Computed values

HSE06 (relaxed in HSE06) run on interstitial H in amorphous In-Zn-O with an In/Zn atomic ratio of 1/3, 153-atom model no. 1 (remark: a learned potential made the glass; not checked against measurements; the RPA puts such levels lower in energy) finished: (+1/-1) transition level below the conduction band minimum (most stable site for each charge state, hydride only for charge -1) = -1.11 eV
r²SCAN run on S solute at the Σ7(321)[-111] STGB of fcc Rh, substitutional at the most open Rh site, one solute per 0.81 nm² (remark: this method missed its lab check) finished: E_seg vs. substitutional solute in bulk Rh (E_seg < 0: segregation favored) = -1.45 eV
HSE run on YAG (YAG) in Ia-3d, No. 230, Ta_i, μi = μi(pure element) for every species (remark: a lower state may be missing; an unsure finite-size correction; a hybrid suits this metal reservoir poorly; not checked against measurements) finished: formation energy E_f of the defect with charge +5 for a Fermi level at the top of the valence band = -11.62 eV
harmonic transition-state theory on optB88-vdW//rev-vdW-DF2 run on reaction Me-amd* + O* → CH3NC(CH3)NCH2* + OH* on Ru(10-11), Me-amd: N,N'-dimethylacetamidinate (remark: the same calculation in rev-vdW-DF2 missed its lab check on barriers) finished: log10(kf/s⁻¹) at 200 °C, per site at unit coverages = -2.1, log10(kf/s⁻¹) at 300 °C, per site at unit coverages = 0.6, log10(kf/s⁻¹) at 400 °C, per site at unit coverages = 2.4, log₁₀(k_−1/s⁻¹), reverse step, per site with θ = 1 for each reacting adsorbate, T = 300 °C = 1.5
PBE0-D3(BJ) run on gaseous Mo(NMe2)6 finished: central-atom-to-ligand Mo-N distance = 2.020 Å, central Mo atomic charge from intrinsic atomic orbitals = 1.50 e, Bader charge of the central Mo atom = 2.44 e
HSE06 on r2SCAN geometries run on low-density amorphous InGaZnO4 (4.75 g/cm³), O atom (neighbours Ga at 1.83 Å (which has 3 O), Ga at 1.85 Å (4 O), In at 2.46 Å (5 O); 2.86 Å from the defect) at an O vacancy (charge +1; the missing O was bonded to 2 In, 1 Ga and 1 Zn; nearest metals Ga at 2.1 Å, In at 2.1 Å, Zn at 2.6 Å, In at 2.6 Å and Zn at 3.5 Å) (remark: a learned potential made the glass; this form is never the stable one in HSE06) finished: local s spin magnetization inside the PAW sphere = 0.008 electrons, p component of the local spin magnetization in the PAW sphere = 0.081 electrons
r2SCAN-D4/SMD//B3LYP-D4 run on aqueous cleavage of the Si-H bond of SiH(SiH3)2-H (a cluster model of silicon) by HF2⁻ with NH4⁺, 1 M pre-complexed etchant, +3 explicit H2O, associative route (remark: this method missed its lab check) finished: Gibbs energy change ΔG for forming the prereaction complex from the separated reactants at 25 °C = 29.9 kJ/mol, Gibbs free energy of the first transition state (Si-F bond formation and 2 H transfers) relative to the separated reactants at 25 °C = 73.1 kJ/mol, Gibbs free energy of the intermediate (adduct) relative to the separated reactants at 25 °C = 66.8 kJ/mol, G_rel of the second TS (Si–H bond rupture with H transfer, 25 °C, zero at the isolated reactants) = 75.0 kJ/mol, relative Gibbs energy of the post-reaction complex (25 °C, separated reactants as zero) = -31.9 kJ/mol
LAK + Boltzmann transport with a constant mean free path run on Sr3Rh8B6 in Fmmm, No. 69, r2SCAN-relaxed structure, a < b < c (remark: the same calculation in r2SCAN missed its lab check) finished: ordinary Hall coefficient for B ∥ a and ωcτ ≪ 1 at 295 K (RH < 0 for electrons) = 6.31 ×10⁻¹⁰ m³/C, weak-field ordinary Hall coefficient at 295 K with the magnetic field along the b axis = 2.10 ×10⁻¹⁰ m³/C, ordinary Hall resistivity per unit field ρH/B at 295 K for weak B along c (negative for electron-like conduction) = 4.23 ×10⁻¹⁰ m³/C, ordinary Hall coefficient R0 in the weak-field limit at 295 K, averaged over directions (negative for electron-like carriers) = 4.21 ×10⁻¹⁰ m³/C
ωB97M-V//ωB97X-D3(BJ) run on gaseous MoCl3Br2⁺, singlet, cation of: dibromotrichloromolybdenum (remark: a ground state's spin is unsure) finished: singlet–triplet splitting ΔEST (triplet minus singlet, no ZPE) = 0.14 eV
LAK on r2SCAN geometries run on amorphous In-Ga-Zn oxide (In:Ga:Zn = 1:1:2), Zn atom (bonded to 4 O; 2.88 Å from the defect) at interstitial H (charge -1; as a hydroxyl; nearest metals Zn at 2.5 Å, Zn at 2.5 Å, Zn at 2.6 Å, Ga at 2.7 Å and In at 2.8 Å) (remark: such values missed their lab check; a learned potential made the glass; metals trap two of the electrons, and in HSE06 such forms are almost never as stable as charge +1; includes a lasting rearrangement of the glass) finished: QCC C_Q for Zn-67 = -27.8 MHz
binary-encounter-Bethe (BEB) theory on Hartree-Fock orbitals with an ωB97M-V threshold run on gaseous Ru(Me-amd)2(CO), name: carbonylbis(N,N'-dimethylacetamidinato)ruthenium (remark: not checked against measurements; Hartree-Fock's electronic state may differ from DFT's) finished: kiz (Maxwellian, Te = 2 eV) = 1.5e-15 m³/s, kiz (Maxwellian, Te = 3 eV) = 8.9e-15 m³/s, kiz (Maxwellian, Te = 5 eV) = 4.9e-14 m³/s, kiz (Maxwellian, Te = 10 eV) = 2.4e-13 m³/s
transition-state theory on RPBE//r2SCAN+rVV10 run on clean (110)-oriented InP surface, reaction H2S(g) → SH* + H* (dissociative adsorption; SH goes to the In atom and H to the P atom) at two bonded surface atoms (bare In and bare P), computational cell spanning 1.47 nm^2 (remark: r2SCAN+rVV10 missed its lab check on barriers) finished: log10(r/s⁻¹) per free site from the gas at 1 Torr and 400 °C = -0.9, log10(r/s⁻¹) per free site from the gas at 1 Torr and 550 °C = -0.2, log10(r/s⁻¹) per free site from the gas at 1 Torr and 700 °C = 0.3, base-10 logarithm of the forward reaction rate constant (s⁻¹) from the adsorbed complex at 400 °C = 7.7, base-10 logarithm of the forward reaction rate constant (s⁻¹) from the adsorbed complex at 550 °C = 8.7, base-10 logarithm of the forward reaction rate constant (s⁻¹) from the adsorbed complex at 700 °C = 9.4
scalar-relativistic r2SCAN run on two-atom system of uncharged Nb and Pt in free space, putative electronic ground state finished: excitation energy from the lowest to the next electron configuration found at 1.5 Å = 0.75 eV, excitation energy from the lowest to the next electron configuration found at 1.6 Å = 0.99 eV, excitation energy from the lowest to the next electron configuration found at 1.8 Å = 0.93 eV, excitation energy from the lowest to the next electron configuration found at 2 Å = 0.64 eV
r2SCAN+rVV10 run on NF3 on the bare molybdenum (110) surface, intact molecule, surface coverage 0.89 nm^-2 (remark: this method missed its lab check; at best metastable, as a reacted form is lower in r2SCAN+rVV10) finished: adsorption energy (negative if bound) = -0.50 eV
transition-state theory on optB88-vdW//r2SCAN+rVV10 run on methylated amorphous SiO2 (a model of SiOCH), with 2.8 Si-CH3 and 1.4 OH per nm², reaction O-H* + SiH3(NiPr2) → O-SiH3* + HNiPr2 (SiH3(NiPr2) = (diisopropylamino)silane), 1.45 nm² cell, gas at 10 Pa (remark: r2SCAN+rVV10 missed its lab check on sticking probabilities; one patch of a glass that a learned potential made; the slab may have a lower form) finished: Arrhenius Ea of the reaction from the adsorbed state at 250 °C = 0.32 eV, log10 of the rate constant from the adsorbed state in s⁻¹ at 250 °C = 8.7, log10(k_−1/s⁻¹) for the reverse step at 250 °C = 4.3, decadic logarithm of the reaction probability per incident molecule at 250 °C = -1.8
r2SCAN+rVV10 run on SiH(NMe2)3 adsorbed on amorphous HfO2 with 6.7 OH per nm², intact molecule, surface coverage 0.84 nm^-2 (remark: not checked against measurements; one small patch, and a learned potential made the glass) finished: adsorption energy (negative if bound) = -1.25 eV
r²SCAN run on diamond cubic silicon in Fd-3m, No. 227, Zn_Si-As_Si, ground-state structure at each charge state q finished: relaxation volume (charge state -1, electron reservoir at the VBM) = 3.2 Å3, ΔV_rel (q = -1, EF = EC) = 6.0 Å3, dE_f/dε_∥ ((001) biaxial strain, tension positive, charge state -1, EF = E_VBM) = -24 meV/%, strain derivative of the defect formation energy for uniaxial stress along [110] (tensile strain positive), charge state -1, EF at the VBM, minimum over defect orientations = -13 meV/%, max ∂E_form/∂ε for [110] uniaxial stress, tension positive, maximum taken over orientations, charge state q = -1, εF = VBM = -10 meV/%
PBEsol on HSE06 geometries run on bixbyite indium(III) oxide, Mg_In-F_O, charge +1, spin 1/2, on the In site with 6 O at a mean 2.18 Å, about C1 symmetry, nucleus: In with 5 O at 2.08 to 2.19 Å, 2.57 Å from the atom with the most spin (remark: the isotropic part lacks core polarization) finished: isotropic part of the ¹¹⁵In hyperfine interaction = -129 MHz, anisotropic ¹¹⁵In hyperfine interaction constant b (A∥ = a + 2b) = 1.05 MHz
GGA-PBEsol run on Lu/Nb co-substituted Pca2₁ HfO2 (Lu on 6.25% of cation sites, Nb on 6.25% of cation sites), zero stress, single Hf28Lu2Nb2O64 SQS, homogeneous polarization switching via Pbcm, O ions crossing the cation planes (remark: not checked against measurements) finished: energy barrier for polarization reversal = 160.8 meV per formula unit, energy difference between the reversed and initial states at fixed dopant positions = 0.8 meV per formula unit, spontaneous polarization Ps (half the switched charge along c) = 67.4 μC/cm2
CCSD(T)//ωB97X-D3(BJ) run on ionizing collision of an electron with a free CH3CF2CH3 molecule producing CH3CFCH3 + F⁺ + 2e, parent molecule: 2,2-difluoropropane finished: thermochemical reaction threshold ΔE(0 K) = 22.55 eV
RPBE//rev-vdW-DF2 run on formation of one Zn adatom and one surface-bound acac ligand from Zn(acac) adsorbed on Cu(111), acac: acetylacetonate finished: energy barrier for the surface reaction from the adsorbed initial state = 1.46 eV
r2SCAN+rVV10 run on a Ge dangling bond (backed by two Si and one Ge) near the interface of SiO2 on relaxed Si0.5Ge0.5(001), 0.9 Å into the Si0.5Ge0.5 from interface 1, total charge 0, reaction: Ge• + H2 → Ge-H + H (remark: one path at one site in one model; the released atom ends up bonded, not free; the same calculation in HSE06 missed its lab check) finished: ΔE‡ (forward) = 1.36 eV, Ea,rev = 1.17 eV, reaction energy (negative = exothermic) = 0.18 eV
ωB97M-V//ωB97X-D3(BJ) run on gas-phase dissociative ionization e⁻ + HfBr(NMe2) → Hf(NMe2)⁺ + Br + 2 e⁻ (remark: not checked against measurements; the spin-orbit correction may lower a closed shell slightly too much) finished: thermochemical reaction threshold ΔE(0 K) = 10.35 eV
r²SCAN run on Ti5Si3 (pentatitanium trisilicide) in P63/mcm, No. 193, molybdenum diffusing interstitially finished: μ(Mo) at the transition state = 0.0 μ_B, relaxation volume at the saddle point = 16.8 Å3, nearest molybdenum-titanium distance at the transition state = 2.28 Å, nearest molybdenum-silicon distance at the transition state = 2.90 Å
ωB97M-V without VV10//ωB97X-D3(BJ) run on gaseous InBr3(PMe3), name: tribromo(trimethylphosphine)indium (remark: not checked against measurements) finished: isotropic static electronic polarizability = 24.8 Å3
r2SCAN-D4//ωB97X-D3(BJ) run on gas-phase electron-impact dissociative ionization Ir(OH)2 + e⁻ → OH⁺ + Ir(OH) + 2e⁻ (remark: not checked against measurements; a ground state's spin is unsure) finished: thermochemical reaction threshold ΔE(0 K) = 17.12 eV
CCSD(T)//ωB97X-D3(BJ) run on gas-phase dissociative electron attachment e⁻ + InMe2(OSiH3) → InMe2 + SiH3O⁻ (remark: not checked against measurements) finished: thermochemical reaction threshold ΔE(0 K) = 1.16 eV
r²SCAN run on hcp Ru(0001) / L10 TiAl(101) junction, bottom-to-top order, commensurate at 4:2 surface unit cells, ≤2.7% strain, close-packed directions aligned (remark: this method missed its lab check; an idealized interface) finished: work of adhesion of TiAl on Ru = 5.01 J/m2
r²SCAN run on rhombohedral lithium niobate in R3c, No. 161, Ta_Li (remark: the spin is unsure) finished: unpaired electron count at charge +4 = 0.0, unpaired electron count at charge +3 = 1, unpaired electron count at charge +2 = 0.0
B3LYP-D4/C-PCM run on the first transition state in the aqueous cleavage of the Si-N bond of Si(NH2)F2-NHSiH3 (a cluster model of silicon nitride) by water, 3 further explicit waters, in pure water, associative path; at this point: Si-O forms finished: Si-N bond distance (bond to the leaving group) = 1.701 Å, imaginary frequency magnitude = 114 1/cm, incipient Si–O bond length = 2.363 Å, angle between the incoming and leaving groups at the reaction center = 84 degrees
r²SCAN run on Sc-doped monoclinic Hf0.5Zr0.5O2 (P21/c) with Sc on 6.25% of cation sites and charge-compensating vacancies on 1.56% of O sites, on a (111) polar-phase template at +2% epitaxial strain, in its own energetically favored orientation, one Hf15Zr15Sc2O63 quasirandom configuration (remark: not checked against measurements) finished: relative energy with respect to the ferroelectric Pca2_1 film = -12.6 meV per formula unit
ωB97M-V//ωB97X-D3(BJ) run on electron-induced dipolar dissociation of gaseous ReO2F3 into F⁻ and ReO2F2⁺ (remark: not checked against measurements) finished: thermochemical reaction threshold ΔE(0 K) = 10.11 eV